Computed values

The band of the Si-H stretch of SiH bonded to three Si (5 modes per cell) at the reacting site before the step Si-H* + MoOCl4 → Si-MoOCl3* + HCl on Si(100)-(2×1) with the dangling bond of each dimer atom saturated by H (1.2 nm² per periodic cell) was studied in r2SCAN+rVV10 (remark: not checked against measurements), where its surface-normal component of the infrared intensity per cell equals 89 km/mol.
the gas-phase ion-pair formation e⁻ + Ru(allyl)Br(CO) → Ru(allyl)Br⁻ + CO⁺ + e⁻ was studied in CCSD(T)//ωB97X-D3(BJ) (remark: not checked against measurements; some of this molecule's thresholds have a large triples correction), where its minimum energy thermochemically required for the reaction at 0 K equals 14.22 eV.
Within HISS, a missing indium atom near the interface of In₀.₅Ga₀.₅As coherently grown on InP(001) (3.7 Å from interface 1 on the InP side, site with 4 P neighbors) (remark: one site in one model; one charge is only metastable; the defect moves or rebonds away from this site; not converged with the cell's size; the same calculation in HSE06 missed its lab check) is found to have an E(0/-1) − EV, with EV of In₀.₅Ga₀.₅As of 0.93 eV.
Within rev-vdW-DF2, an adjacent Hf-on-W and O-on-Se substitution pair in suspended monolayer 2H-WSe₂ (remark: a lower bound, as the guest's own compounds aren't counted; not checked against measurements) is found to have an E_f(q = 0) (W-rich, Hf from hcp Hf, O from O₂ gas) of -3.81 eV and an E_f(q = 0) (Se-rich, Hf from hcp Hf, O from O₂ gas) of -4.55 eV.
A surface O atom (bonded to 2 Zr, and to W of the adsorbate; 0.1 Å below the adsorbate-free surface's top heavy atom) beside the adsorbed product of the step WF5* → WF4* + F* (earlier: WF6 dissociates at its bond to F) on clean m-ZrO₂(1̄11) (adsorbate coverage of 0.75 per nm²) was studied in HSE06 ΔSCF on r2SCAN+rVV10 geometries (remark: its lab check passed, but had no case like this; the product may have lower forms), where its EB(O 1s) (adsorbate-free surface E_vac = 0, calibrated to one experimental line) equals 536.43 eV and its EB(O 1s) − EB(substrate O 1s) equals 1.25 eV.
A pair made of a Si-on-C antisite defect and Al substituting for Si (SiC–AlSi) in 4H-silicon carbide (on the quasi-cubic site of C and the quasi-cubic site of Si, net spin 1 μB at charge 0 and 0 μB at charge -1) was studied in HISS (remark: the pair isn't bound at some charges; such values missed their lab check), where its vertical photoluminescence energy for electron capture at charge 0 equals 1.46 eV, its vertical absorption energy for exciting an electron from the defect at charge -1 to the conduction band equals 2.42 eV, its vertical PL energy, valence band hole captured by the defect at q = -1 equals 1.26 eV and its vertical hole photoionization energy of the defect in charge state 0 equals 2.22 eV.
C_Si near the SiO₂/4H-SiC polar-face interfaces (model 3) (SiO₂/4H-SiC interface #1 (Si-face, (0001)), 1.7 Å on the amorphous SiO₂ side, bonded to 4 O) was studied in DFT (r2SCAN) (remark: one site in one model; a metastable level in HSE06; the same calculation in HSE06 missed its lab check), where its E(-1/-2) − EV in terms of the 4H-SiC valence band edge equals 1.76 eV.
Within transition-state theory with Eckart tunneling on r2SCAN-D4//ωB97X-D3(BJ), Pt(acac)2 + NH₂ → Pt(CH₃C(O)CHC(CH₂)O)(acac) + NH₃ in the gas phase (acac: acetylacetonate) (remark: not checked against measurements) is found to have a log10 of the high-pressure-limit rate constant (cm³ molecule⁻¹ s⁻¹) at 100 °C of -13.1, a log10 of the high-pressure-limit rate constant (cm³ molecule⁻¹ s⁻¹) at 200 °C of -13.0, a log10 of the high-pressure-limit rate constant (cm³ molecule⁻¹ s⁻¹) at 300 °C of -12.9 and a log10 of the high-pressure-limit rate constant (cm³ molecule⁻¹ s⁻¹) at 400 °C of -12.8.
Within r2SCAN molecular dynamics, one impact of a neutral 25 eV He atom on fluorinated monoclinic HfO₂(1̄11) surface with 18.3 F atoms per nm² (incidence normal to the surface, impact site 0.1 Å from the uppermost Hf atom, passing 0.54 Å from F sitting 1.8 Å above the top and 0.10 Å from Hf sitting at the top, target at 0 K, depths relative to the host's topmost atom, positive down) (remark: one trajectory, not a mean) is found to have a potential energy change at 11.7 fs of 0.83 eV, a potential energy change at 13.9 fs of 1.09 eV, a potential energy change at 22.7 fs of 3.08 eV, a potential energy change at 31.9 fs of 5.81 eV, a potential energy change at 38.7 fs of 3.24 eV and a potential energy change at 47.6 fs of 3.61 eV.
the reaction NiCp2* → Ni(Cp)* + (Cp)* on Ni/Si-terminated NiSi(111) precovered with 2.6 N(CH3)2 per nm² (slab cell with a surface area of 1.54 nm²) was studied in harmonic transition-state theory on rev-vdW-DF2 (remark: this method missed its lab check on clean surfaces' barriers; only an estimate, as no saddle converged; may be too fast, as any rise to the separated fragments isn't counted), where its log10 kf(200 °C) in s⁻¹ equals -1.0, its log10 kf(300 °C) in s⁻¹ equals 1.4 and its log10 kf(400 °C) in s⁻¹ equals 3.1.
Within hybrid DFT (HSE06), Re substituting for Ti (ReTi) in macedonite (PTO) is found to have a r_min(Re–O), charge state q = 0 of 1.92 Å and a rhenium displacement from the lattice site in the 0 charge state of 0.30 Å.
Within LAK on r2SCAN+rVV10 geometries, Sn-substituted 2H-WS₂ (P63/mmc, 4.17% of W replaced, N_Sn = 7.7×10²⁰ cm⁻³) (bulk layered structure, periodically repeated neutral impurities, r2SCAN+rVV10 lattice of the pure host, spin-orbit coupling not included) (remark: not checked against measurements; its carriers are neither clearly free nor bound) is found to have a shift on doping of the fourth-lowest level into which the conduction band edge splits of 0.189 eV and a spectral weight of the fourth-lowest level into which the conduction band edge splits of 23 %.